Calculated properties

According to hybrid DFT (HSE06), a Ge vacancy near the interface of Al2O3 on Ge(001) (4.7 Å into the Ge from interface 1, the upper (001) face of Ge against Al2O3, at a site bonded to 4 Ge) (remark: one site in one model; one charge is only metastable; not converged with the cell's size; this method missed its lab check; includes rebonding) has a vertical charge transition level above the Ge VBM (charge -1 → -2) of 0.37 eV, a Franck-Condon relaxation energy in charge state -2 after the vertical transition from -1 of 0.49 eV, a vertical charge transition level above the Ge VBM (charge -2 → -1) of 0.02 eV and a ΔQ (-1/-2) of 7.6 amu^½ Å.